Simulation summary

Within TASK, a vacancy on an As site with O incorporated, near the interface of Al₂O₃ on GaAs(001) with Ga termination (depth 1.7 Å in GaAs from interface 1, upper cation-terminated GaAs(001)/Al₂O₃ interface) (remark: one site in one model; the same calculation in HSE06 missed its lab check) is found to have a +1/-1 CTL relative to the GaAs VBM of 0.91 eV.